Computed values

* elemental silicon (Si), Co<sub>Si</sub> center, zero net charge, N↑ − N↓ = 1: r²SCAN (remark: rough, as its electronic state depends on the k-points) distance from Co to Si (the 3 nearest Si) 2.25 Å, stretching force constant between Co and Si (the 3 nearest Si) 7.5 eV/Å², distance from Co to Si (the 4th nearest Si) 2.25 Å, stretching force constant between Co and Si (the 4th nearest Si) 8.0 eV/Å²